HfO2 [Pca21], interstitial H, charge 0, spin 1/2, about C1 symmetry, nucleus: Hf with 7 O at 2.05 to 2.22 Å, 4.6 Å from the atom with the most spin by DD-PBE0 on HSE06 geometries (remark: this charge is never the stable one; the electron may be partly the host's own) → spin density integrated over the atom's Voronoi cell 0.014 electrons
reaction Ti(CH3CH(CH3)O)4* → Ti(CH3CH(CH3)O)3* + CH3CH(CH3)O* on Si-terminated C49-TiSi2(021) (axes a < c < b) by harmonic transition-state theory on rev-vdW-DF2 (remark: this method missed its lab check on barriers) → 200 °C forward rate constant, log10(k/s⁻¹) 9.8, 300 °C forward rate constant, log10(k/s⁻¹) 10.4, 400 °C forward rate constant, log10(k/s⁻¹) 10.8, common logarithm of the rate constant of the back reaction in s⁻¹ per site, at 300 °C and unit coverages 3.0, log10 of the reactive sticking probability at 300 °C 0.0
α-gallium(III) nitride, complex formed by a hydrogen interstitial and a nitrogen self-interstitial, charge +1, C1 symmetry, local vibrational mode: the 2nd highest of 7, a bend or wag of H across its bond to N by r2SCAN → H→D isotope shift of the defect's harmonic vibrational frequency -386.5 1/cm, ratio of harmonic wavenumbers before and after replacing the H atom in the defect with deuterium 1.338, isotopic shift in harmonic frequency on replacing the defect's ¹⁴N with ¹⁵N -2.2 1/cm, ¹⁴N → ¹⁵N isotope shift of the harmonic frequency for an N atom 1.34 Å from the defect N atom -3.5 1/cm
Sn(NMe2)4 adsorbed on bare W(110), coverage 0.88 per nm², reacted: split into SnC4H12N2 (on W) and 2 × C2H6N (on W), 2 Sn-N bonds opened by rev-vdW-DF2 (remark: the same calculation in r2SCAN+rVV10 missed its lab check; other products may be lower) → reactive chemisorption energy, gas-phase reference (negative = exothermic) -6.09 eV
silicon-I, niobium interstitial, net spin moment: 1 μB for charge 0, 0 μB for charge -1 by r2SCAN (remark: such values missed their lab check) → energy released on relaxing charge state 0 from the equilibrium geometry of charge state -1 to its own 0.06 eV, Huang-Rhys parameter for charge state 0, from the relaxed geometry of charge state -1 2.6, effective phonon frequency ħΩ for charge state 0 in the 0/-1 configuration coordinate diagram 25 meV, energy released on relaxing charge state -1 from the equilibrium geometry of charge state 0 to its own 0.06 eV, Huang-Rhys parameter for charge state -1, from the relaxed geometry of charge state 0 2.3, effective phonon frequency ħΩ for charge state -1 in the 0/-1 configuration coordinate diagram 26 meV
pyrrole adsorbed on bare Cu2O(111), non-dissociative adsorption, θ = 0.81 nm⁻² by RPBE-D3//r²SCAN+rVV10 (remark: the surface is metastable, as it has a lower form) → E<sub>ads</sub> (negative for stable adsorption) -1.65 eV
Ru(0001) with 1.0×10¹⁴ Br/cm² on its terrace, etch step *Ru + *Br → RuBr(g) (the Ru is an adatom, and takes Br from the terrace), cell area 1.01 nm² by transition-state theory on rev-vdW-DF2//r²SCAN+rVV10 (remark: not checked against measurements; a structure isn't fully relaxed; the products lie above the transition state) → log10(k/s⁻¹) for barrier crossing at 25 °C 5.7, log10(k/s⁻¹) for barrier crossing at 250 °C 8.8, log10(k/s⁻¹) for barrier crossing at 600 °C 10.4
cubic ordered In<sub>0.75</sub>Al<sub>0.25</sub>As [P-43m, No. 215], substitutional zirconium impurity at the indium site, chemically ordered alloy by HSE06 (remark: this method missed its lab check) → maximum stable charge state, q<sub>max</sub> 1 e, lowest stable charge state 0.00 e
MIM structure with a monoclinic HfO<sub>2</sub>(010) dielectric and TiN(001) electrodes, Hf atom (bonded to 6 O at 2.07 to 2.28 Å; 5.4 Å into the monoclinic HfO2(010) from the electrode's outer plane) in a stack by r2SCAN (remark: one small model of the interface; the stack has a lower, rebuilt form) → ground-state atoms-in-molecules (AIM) charge on Hf 2.37 e
gas-phase reaction Al(hfac)(CH3)2 → Al(hfac)(CH3) + CH3, hfac: hexafluoroacetylacetonate by CCSD(T)//PBE0-D3(BJ) (remark: not checked against measurements) → enthalpy of reaction at 298 K 249.2 kJ mol⁻¹
gas-phase reaction Ti(N(CH3)2)2Cl2 → TiH(N(CH3)2)Cl2 + CH3NCH2 by CCSD(T)//PBE0-D3(BJ) (remark: the same calculation in ωB97M-V missed its lab check on main-group barriers; the saddle lies below the separated products) → one-step enthalpy of activation, 298 K 202.5 kJ mol⁻¹
BN [F-43m], vacancy of N, charge 0, spin 1/2, about D2d symmetry, nucleus: N with 4 B at 1.53 to 1.56 Å, 1.53 Å from the atom with the most spin, mean of 8 alike by PBEsol on HSE06 geometries → isotropic part of the nitrogen-14 hyperfine tensor 5.57 MHz, ¹⁴N dipolar HFCC A<sub>dip</sub> (A∥ = A<sub>iso</sub> + 2A_dip) 0.91 MHz, ¹⁴N NQCC 0.21 MHz, spin density integrated over the atom's Voronoi cell 0.016 electrons